r2SCAN+rVV10 gives a single cobalt adatom on Al(111) whose surface layer is a quarter Ag (remark: this method missed its lab check on metal adatoms; a lower site may have been missed; the adatom is metastable, as it's lower once it enters or rearranges the surface; functionals disagree on its spin; the added element's arrangement is assumed) an adsorption energy relative to the free atom (negative = bound) of -3.069 eV.
rev-vdW-DF2 gives the Ge monomer on monolayer WS2 (remark: not checked against measurements) an adsorption energy relative to the free atom (negative = bound) of -1.166 eV.
RPBE predicts that a single tungsten adatom on Cu(111) whose surface layer is a quarter Ta (remark: the same calculation in r2SCAN+rVV10 missed its lab check on metal adatoms; the adatom is metastable, as it's lower once it enters or rearranges the surface; the adatom is partly embedded, or the surface buckles under it; the added element's arrangement is assumed) has an adsorption energy relative to the free atom (negative = bound) of -4.644 eV.
PBEsol predicts that a single W adatom on Ta(100) (remark: the same calculation in r2SCAN+rVV10 missed its lab check on metal adatoms) has an adsorption energy relative to the free atom (negative = bound) of -8.252 eV.
PBEsol gives a single tungsten adatom on the silicon (100)-(2×1) surface with one hydrogen atom bonded to every dimer atom (remark: the same calculation in r2SCAN+rVV10 missed its lab check on metal adatoms; the adatom is metastable, as it's lower once it enters or rearranges the surface; it lies within the top layers, so is no ordinary adatom; it has partly or wholly broken a bond of the surface) an adsorption energy relative to the free atom (negative = bound) of -5.016 eV.
RPBE predicts that an individual Ni adatom on Ti(0001) at +1.5% (tensile) in-plane biaxial strain (remark: the same calculation in r2SCAN+rVV10 missed its lab check on metal adatoms; the adatom is metastable, as it's lower once it enters or rearranges the surface) has an adsorption energy relative to the free atom (negative = bound) of -4.358 eV.
rev-vdW-DF2 gives a single Cl atom adsorbed on clean InAs(110) (remark: not checked against measurements) an adsorption energy relative to the free atom (negative = bound) of -2.572 eV.
RPBE gives Cr_1 on Mg(0001) (remark: the same calculation in r2SCAN+rVV10 missed its lab check on metal adatoms) an adsorption energy relative to the free atom (negative = bound) of -1.367 eV.
r2SCAN+rVV10 gives an individual Cu adatom on Ag(111) at +1.5% (tensile) in-plane biaxial strain (remark: this method missed its lab check on metal adatoms) an adsorption energy relative to the free atom (negative = bound) of -2.776 eV.
r2SCAN+rVV10 gives a single Ni adatom on diamond(111), with one H on each top C atom (remark: this method missed its lab check on metal adatoms; it has partly or wholly broken a bond of the surface) an adsorption energy relative to the free atom (negative = bound) of -0.914 eV.
RPBE predicts that an isolated W adatom on 2 ML of pseudomorphic Ta on Mo(110) (remark: the same calculation in r2SCAN+rVV10 missed its lab check on metal adatoms; the added element's arrangement is assumed) has an adsorption energy relative to the free atom (negative = bound) of -5.653 eV.
RPBE predicts that a single Ag adatom on Ni(111) under 1.5% of biaxial compression (remark: the same calculation in r2SCAN+rVV10 missed its lab check on metal adatoms) has an adsorption energy relative to the free atom (negative = bound) of -1.967 eV.
r2SCAN+rVV10 predicts that an isolated Co adatom on Pt(111) covered with 0.25 ML of S (remark: this method missed its lab check on metal adatoms; the program warned about an electronic state; the added element's arrangement is assumed) has an adsorption energy relative to the free atom (negative = bound) of -3.496 eV.
r2SCAN+rVV10 predicts that a single In adatom on θ-TaN(0001), with a full layer of NH in the places of the next N (remark: this method missed its lab check on metal adatoms; the program warned about an electronic state; the slab's magnetism may be an artefact; an idealized termination) has an adsorption energy relative to the free atom (negative = bound) of -2.137 eV.
PBEsol predicts that an isolated W adatom on 2 ML of pseudomorphic Rh on Ir(111) (remark: the same calculation in r2SCAN+rVV10 missed its lab check on metal adatoms; the added element's arrangement is assumed) has an adsorption energy relative to the free atom (negative = bound) of -7.733 eV.
PBEsol predicts that Re_1 on Rh(111) (remark: the same calculation in r2SCAN+rVV10 missed its lab check on metal adatoms) has an adsorption energy relative to the free atom (negative = bound) of -6.087 eV.
r2SCAN+rVV10 gives a single Ti adatom on Ru(0001) under 1.5% of biaxial compression (remark: this method missed its lab check on metal adatoms) an adsorption energy relative to the free atom (negative = bound) of -5.804 eV.
PBEsol gives F_1 on Au(100) (remark: not checked against measurements) an adsorption energy relative to the free atom (negative = bound) of -3.375 eV.
r2SCAN+rVV10 gives one Co adatom on Co(0001) with substitutional Cr at x = 0.25 in the first atomic layer (remark: this method missed its lab check on metal adatoms; the added element's arrangement is assumed) an adsorption energy relative to the free atom (negative = bound) of -4.214 eV.
PBEsol gives a single Sb adatom on Re(0001) (remark: not checked against measurements) an adsorption energy relative to the free atom (negative = bound) of -4.457 eV.
RPBE predicts that B_1 on Zn(0001) (remark: not checked against measurements; the adatom is metastable, as it's lower once it enters or rearranges the surface; the adatom is partly embedded, or the surface buckles under it) has an adsorption energy relative to the free atom (negative = bound) of -3.125 eV.
rev-vdW-DF2 gives a single S atom adsorbed on clean RuAl(110) (remark: not checked against measurements) an adsorption energy relative to the free atom (negative = bound) of -5.375 eV.
HSE06+D3(BJ)//r2SCAN+rVV10 predicts that a single Ti adatom on monolayer h-BN under 1.5% of biaxial tension (remark: the same calculation in r2SCAN+rVV10 missed its lab check on metal adatoms) has an adsorption energy relative to the free atom (negative = bound) of -0.735 eV.
r2SCAN+rVV10 predicts that a single P adatom on Nb(110) (remark: not checked against measurements) has an adsorption energy relative to the free atom (negative = bound) of -5.797 eV.
r2SCAN+rVV10 predicts that an isolated Zr adatom on TiN(111) with O adsorbed at full coverage on the would-be N sites of the next layer (remark: this method missed its lab check on metal adatoms; an idealized termination) has an adsorption energy relative to the free atom (negative = bound) of -6.079 eV.
PBEsol gives a single Zr atom adsorbed on clean GaN(10-10) (remark: the same calculation in r2SCAN+rVV10 missed its lab check on metal adatoms; the adatom is metastable, as it's lower once it enters or rearranges the surface) an adsorption energy relative to the free atom (negative = bound) of -6.144 eV.
rev-vdW-DF2 predicts that Na_1 on bare monoclinic ZrO2(-111) (remark: the same calculation in r2SCAN+rVV10 missed its lab check on metal adatoms) has an adsorption energy relative to the free atom (negative = bound) of -0.888 eV.